## BaPO₃F (space group P2₁/c)
r²SCAN results
elastic stiffness constant C44: 30.1 GPa
elastic stiffness constant C55: 31.2 GPa
elastic stiffness constant C66: 28.2 GPa
elastic stiffness constant C15: -6.4 GPa
elastic stiffness constant C25: 7.3 GPa
elastic stiffness constant C35: -0.3 GPa

## AuSnIrSe₃ (space group Cmcm)
HSE06 results
theoretical band-gap energy: 0.00 eV

## HoIr (space group Pm-3m)
r²SCAN results
E_f: -0.97 eV per atom
lab value: formation enthalpy -161 kJ/mol, or -0.836 eV/atom (298 K, high temperature calorimetry)

## KAgPuBr₅ (space group C2/c)
r²SCAN+U results
Bader partial charge averaged over K sites: 0.88 e
Bader partial charge averaged over Ag sites: 0.51 e
Bader partial charge averaged over Pu sites: 1.95 e
Bader partial charge averaged over Br sites: -0.67 e

## La2RuIrB2N2 (space group P-4m2)
r²SCAN results
density of states at the Fermi level with spin-orbit coupling: 0.31 per eV per atom
E_coh with spin-orbit coupling: 6.40 eV per atom

## Tl₂Y₂PaSe₆ (space group C2/m)
r²SCAN+rVV10 results
atomic volume: 31.2 Å^3/atom

## Sc₃Ni₈Zn (space group R3m)
r²SCAN results
C_abs/V of a small sphere in water (400–700 nm): 17 μm²/μm³
C_abs/V of a small sphere in water (700–1350 nm): 3.8 μm²/μm³

## Hf3MoC4 (space group R-3m)
r²SCAN results
Hf 5d partial density of states at the Fermi level per eV per Hf atom: 0.099
Mo 4d partial density of states at the Fermi level per eV per Mo atom: 0.74
C 2p partial density of states at the Fermi level per eV per C atom: 0.15

## HfCu₂Zn₁₀ (space group Fmmm)
r²SCAN results
bare intraband plasma frequency ħω_p: 5.29 eV
smallest principal Drude plasma energy ħω_p: 4.75 eV
lowest bulk plasmon energy: 13.14 eV
localized surface plasmon resonance quality factor −ε_1/ε_2 at 633 nm: 0.16
percentage of solar radiation absorbed by an opaque slab: 35 %
visible transmittance T_vis at a film thickness of 10 nm: 23 %

## Sr2InOsO6 (space group P21/c)
r²SCAN results
elastic stiffness constant C46: 0.6 GPa

## Sc₁₀Ga₃Ge₃ (space group P-62m)
r²SCAN results
atomic volume: 20.6 Å^3/atom

## Sn₂Te₂Se (space group R-3m)
r²SCAN+rVV10 results
real dielectric function ε_1(633 nm): 3.2
imaginary part of the dielectric function at 633 nm: 18

## C₁₈H₂₂CuN₄O₆ (space group P-1)
r²SCAN+rVV10 results
electric field gradient V_zz at Cu: -4.04 ×10²¹ V/m²
EFG asymmetry parameter η at the Cu site: 0.61
magnitude of the Cu quadrupole coupling constant: 21.5 MHz
highest Cu NQR frequency: 11.4 MHz

## SrRhO2 (space group Cmcm)
r²SCAN results
electric field gradient V_zz at O: -7.77 ×10²¹ V/m²
EFG asymmetry parameter η at the O site: 0.27
magnitude of the O quadrupole coupling constant: 4.81 MHz
highest O NQR frequency: 1.42 MHz

## Hf₂V₄Si₃C₃ (space group C2/c)
r²SCAN results
first-neighbor distance r(V–C): 2.00 angstrom
first-neighbor distance r(Hf–C): 2.26 angstrom
first-neighbor distance r(V–Si): 2.58 angstrom

## Sc₃CSe₂ (space group Immm)
r²SCAN results
E_f: -1.50 eV per atom